{"compound": "Fe2NiGa inverse Heusler alloy", "system": "neutral nickel vacancy, supercell of 32 atoms", "method": "r²SCAN", "density of states N(E) averaged over approximately E_F ± 0.4 eV [states/eV per atom]": 0.588, "spin polarization P close to the Fermi level [%]": -37.40, "maximum spin magnetic moment on a single atom [μB]": 2.887}
{"compound": "cubic Mg-Sc-Zr-Ir compound MgScZrIr(110) slab", "space_group": "F-43m", "system": "18.8 Å thick", "method": "r2SCAN+D3(BJ)-ATM", "remark": "doubtful: the cells may differ in a second way, such as a distortion that only some of them made, so their differences needn't come from the stated change", "vacuum work function [eV]": 3.09}
{"compound": "orthorhombic tungsten tin sulfide WSnS4", "space_group": "Pmmn", "system": "nanosheet, 2L", "method": "r2SCAN+rVV10+SOC", "density of states N(E) averaged over approximately E_F ± 0.2 eV [states/eV per atom]": 0.257}
{"compound": "orthorhombic Au-Zn-Ga compound Au7Zn2Ga2", "space_group": "Imm2", "method": "HISS", "theoretical VBM–CBM gap [eV]": 0.00}